DFT results

MS2 predicts that monoclinic hydrogen trititanate (Ti3O5(OH)2) in C2/m, #12 has an E_f of -2.56 eV/atom.
HSE06 hybrid DFT gives monoclinic copper germanium sulfide an E_f of -0.43 eV/atom. In the lab, it shows a formation enthalpy of -213.7 kJ/mol (298 K, EMF).